First-principles data

Calculations on the (331) surface of cubic Cu2Se (Fm-3m) with DFT (r2SCAN) (remark: perhaps lowered by a distortion) yield a specific surface energy of 0.11 J m-2.
With DFT (r2SCAN), we obtain for LiTi3O4 (C2/m, No. 12) a modulus of rigidity (G) of 81 GPa and an E of 217 GPa.
Calculations on the PbGe2O6 (10-12) surface (P-31m, No. 162) with DFT (r2SCAN) yield a specific surface energy of 1.20 J m-2.
With DFT (r2SCAN), we obtain for V3B4 (Immm, No. 71) a total magnetic moment per atom of 0.00 Bohr magnetons per atom.
With hybrid DFT (HSE06), we obtain for Cr2Ti2V2O9 (P-3c1, No. 165) a calculated Eg of 1.45 eV.
With DFT (r2SCAN), we obtain for the MgCd3GeS6 (11-1) surface (Cc, No. 9) a specific surface energy of 0.44 J m-2.
Calculations on Li2CaRh2Ga2 (R-3m) with r²SCAN+rVV10 yield an atomic volume of 17.1 Å3/atom.
With DFT (r2SCAN), we obtain for the NaNi2Ge2 (001) surface (I-42m, No. 121) (spin-paired calculation) a specific surface energy of 0.97 J m-2.
With band alignment (HSE06, as a correction to r²SCAN+U), we obtain for the CaNdNiTaO6 (001) surface (P21, No. 4) (remark: from the mean of two faces 1.2 eV apart; about 1.3 eV less on a face of like energy; 4f levels left out) a ΔEc relative to GaAs (HSE06) of 3.06 eV.
Calculations on a neutral Te monovacancy (V_Te) in Sc2InTe4 (Cmcm, No. 63) with r²SCAN+rVV10 yield a net magnetic moment of the vacancy supercell relative to the pristine supercell of 0.00 μ_B.
With hybrid DFT (HSE06), we obtain for Ba2ZnO3 (Imm2, No. 44) a calculated Eg of 2.62 eV.
Calculations on the Mg3MnCo4Ni (010) surface (Imma, No. 74) with RPBE (remark: on the Mn side of (010), next to Co and Mn) yield an activation barrier Ea for N2(ads) dissociation calculated with the RPBE functional of 1.35 eV and a DFT-RPBE transition state energy for dissociative chemisorption of N2 of 0.89 eV.
Calculations on Zr2N (P4/mmm, No. 123) with DFT (r2SCAN) yield a total magnetic moment per atom of 0.00 Bohr magnetons per atom.
With r²SCAN+rVV10, we obtain for BiNb18Sb10Te31 (P3m1, No. 156) a bulk modulus B of 101 GPa.
With DFT (r2SCAN), we obtain for the (001) surface of Zr5RuN3 (P4/mmm) a specific surface energy of 1.85 J m-2.
With BEEF-vdW, we obtain for NaPd7 (P63/mmc, No. 194) (remark: the magnetic order is undecided) a total magnetic moment per atom of 0.24 Bohr magnetons per atom.
Calculations on the BaSe2 (100) surface (Pa-3, No. 205) with r²SCAN+rVV10 yield an E_vac − E_VBM of 4.71 eV.
Calculations on the LuNiSi2 (110) surface (Cmcm, No. 63) (spin-paired calculation) with DFT (r2SCAN) yield a WF of 3.52 eV.
Calculations on the GaAs (100) surface (P42/mnm, No. 136) with DFT (r2SCAN) yield a specific surface energy of 0.46 J m-2. When GaAs (zinc-blende, F-43m) is measured, the surface energy is 0.86 J/m² ((110) face).
Calculations on La5ON4 (I4/m, No. 87) with r²SCAN+rVV10 yield a mass density of 7.02 g/cm³, a decomposition energy ΔEd (compound minus competing phases) of 1 meV/atom, an atomization energy per atom of 6.27 eV/atom and a N(EF) of 0.18 per eV per atom.
Calculations on Li8Ba3Ca3Si4N12 (P2, No. 3) with DFT (r2SCAN) yield a formation energy per atom of -1.05 eV/atom.
Calculations on KNa(HNO3)4(NO3)2 (P1, No. 1) with hybrid DFT (HSE06) yield a calculated Eg of 5.10 eV.
Calculations on BiO2 (P4/m) with a learned potential, on slabs that it relaxed and DFT didn't yield a weighted surface energy ⟨γ⟩ from the Wulff construction (slabs optimised with an ML potential, not with DFT) of 0.21 J m-2, a fractional contribution of the dominant facet family to the Wulff surface area, using MLFF-relaxed rather than DFT-relaxed slabs of 80 %, a flatness of the Wulff polyhedron based on surface slabs relaxed only with a machine-learned force field of 1, an elongation of the equilibrium crystal shape from slabs relaxed with a machine-learned potential rather than DFT of 2.65 and an equilibrium morphology sphericity (slabs optimised by ML potential, not by DFT) of 0.76.
Calculations on TaWAl3Si (C2221, No. 20) with DFT (r2SCAN) yield a total magnetic moment per atom of 0.00 Bohr magnetons per atom.
Calculations on CeThO4 (R-3m, No. 166) with DFT (r2SCAN) yield a mass density of 8.59 g/cm³, a decomposition energy ΔEd (compound minus competing phases) of 7 meV/atom and an atomization energy per atom of 7.50 eV/atom.
Calculations on Zn2InAl3Se8 (P1, No. 1) with r²SCAN+rVV10 yield an atomic volume of 24.6 Å3/atom.
Calculations on TmMo6S8 (R-3, No. 148) with DFT (r2SCAN) yield an atomic volume of 18.0 Å3/atom.
Calculations on 1T-VS2 (P-3m1, No. 164) with r²SCAN+rVV10 yield an exfoliation energy of 23.7 meV/Å^2 and an E_exf (no vdW term) of 5.3 meV/Å^2.
Calculations on Rb8Mo3O12(AsO4) (P-1) with r²SCAN+U yield a bulk modulus B of 25 GPa.
With r²SCANh, we obtain for Hg2Ta2O7 pyrochlore a calculated min. direct gap of 2.46 eV, a mass density of 10.18 g/cm³ and a decomposition energy ΔEd (compound minus competing phases) of -24 meV/atom.
Calculations on Ti3V2N6 (P21/m) with DFT (r2SCAN) yield an atomic volume of 10.2 Å3/atom.
Calculations on the Mg2TiGeO6 (10-14) surface (R3, No. 146) with DFT (r2SCAN) yield a specific surface energy of 1.24 J m-2.